First-principles data

crystal  space group  case  method  remark  result
monoclinic HfO<sub>2</sub>  P2<sub>1</sub>/c, #14  Ag interstitial (Ag<sub>i</sub>), net spin 1 μB at charge +2 and 0 μB at charge +1  DD-r2SCAN  -  double donor level (2+/+) above E<sub>v</sub> 1.94 eV; double donor level (2+/+) below E<sub>c</sub> 4.64 eV
interstitial Co inside the layer in free-standing monolayer 1T-SnS2  -  -  dielectric-dependent range-separated hybrid r2SCAN  the same atoms are lower as another defect; such values missed their lab check  acceptor ionization energy (0/-) 3.29 eV; acceptor level (0/-) below E<sub>c</sub> 0.29 eV; (0/-1) charge transition level relative to the vacuum level -4.73 eV
wurtzite CdS  P6<sub>3</sub>mc, #186  Ge substitutional on S (Ge<sub>S</sub>)  G0W0 from r2SCAN + r2SCAN+rVV10 relaxation energies  an unsure finite-size correction; not converged with the cell's size; not checked against measurements  transition level (4+/2+) above E<sub>v</sub> 0.74 eV
cubic CeO<sub>2</sub>  -  In substitutional on Ce (In<sub>Ce</sub>)  r2SCAN with HSE06 band edges  r2SCAN misplaces the host's 4f levels; may be too deep; the host's gap may be too narrow; the carriers probably lie mostly on the host's atoms; this method missed its lab check  double donor level (2+/+) above E<sub>v</sub> 0.83 eV; double donor level (2+/+) below E<sub>c</sub> 2.80 eV; transition level (+/-) above E<sub>v</sub> 1.16 eV; transition level (+/-) below E<sub>c</sub> 2.46 eV
B-Ta2O5  C2/c  interstitial Ag  HSE06  a lower state may be missing; less sure for a partly filled d or f shell; the host's gap is unsure; this method missed its lab check  transition level (4+/3+) above E<sub>v</sub> 0.63 eV; transition level (4+/3+) below E<sub>c</sub> 4.13 eV; triple donor level (3+/2+) above E<sub>v</sub> 1.00 eV; triple donor level (3+/2+) below E<sub>c</sub> 3.76 eV; double donor level (2+/+) above E<sub>v</sub> 1.24 eV; double donor level (2+/+) below E<sub>c</sub> 3.52 eV
tetragonal PbTiO<sub>3</sub>  -  N substitutional on O (N<sub>O</sub>), on the 2c site with 2 Ti neighbours at a mean 1.97 Å  G0W0 from r2SCAN + r2SCAN relaxation energies  the host's gap is unsure; not converged with the cell's size; not checked against measurements  triple donor level (3+/2+) above E<sub>v</sub> 0.50 eV
monoclinic YAl<sub>3</sub>N<sub>4</sub>  Cm, #8  Ni substitutional on Al (Ni<sub>Al</sub>), an ordered alloy, on the 2a site with 4 N neighbours at a mean 1.96 Å  DD-RSH-CAM  less sure for a partly filled d or f shell; this method missed its lab check  transition level (4+/-) above E<sub>v</sub> 1.08 eV; transition level (4+/-) below E<sub>c</sub> 3.19 eV
zinc-blende GeSi  F-43m  Fe on Ge's site  HSE06  less sure for a partly filled d or f shell; this method missed its lab check  acceptor ionization energy (0/-) 0.65 eV; acceptor level (0/-) below E<sub>c</sub> 0.44 eV